Simulation summary

Task: estimate the HSE06 hybrid DFT result for a (1 1 0) slab of Al5TaTi4 (space group P4/mmm) (5.9-Å-thick slab).
Answer: density of states within about 0.2 eV of the Fermi level 0.655 states/eV per atom

Q: What does PBEsol+SOC give for Zn substituting for Al in HfAlC2 (space group P4/mmm) (1 in 8)?
A: The density of states within about 0.4 eV of the Fermi level is 0.502 states/eV per atom.

Task: estimate the BEEF-vdW result for silver on the copper site (11-fold site) in Cu4Sc2YMg (space group R-3m) (1 of 16 replaced).
Answer: density of states within about 0.4 eV of the Fermi level 0.714 states/eV per atom

Q: What does DFT (PBEsol) give for a (0 0 1) slab of CmAs (space group Fm-3m) (8.7-Å-thick slab) (remark: doubtful)?
A: The spin polarisation near the Fermi level is 48.35 %.

Q: What does SCAN+rVV10 give for a neutral Bi interstitial in Ca8AuBi5 (space group I-4) (28-atom cell, from the pure elements) (remark: doubtful: it includes the strain energy of another functional's geometry)?
A: The defect formation energy is -0.28 eV.

Q: What does HSE06 hybrid DFT give for a (0 0 1) slab of Rb4CsI5 (space group Immm) (13.0-Å-thick slab)?
A: The mean distance to the nearest neighbour is 3.647 Å, the distance between the film's outermost nuclei is 10.54 Å and the shortest distance between two atoms is 3.582 Å.

Q: What does HSE12s give for BaBi4O6Br2 (space group I4/mmm) (remark: doubtful)?
A: The density of states within about 0.4 eV of the Fermi level is 0.110 states/eV per atom.

Task: estimate the r2SCAN meta-GGA result for a two-dimensional crystal of SnGeSe4 (space group C2/c) (1L nanosheet) (remark: doubtful: it includes the strain energy of another functional's geometry).
Answer: energy of formation -0.26 eV per atom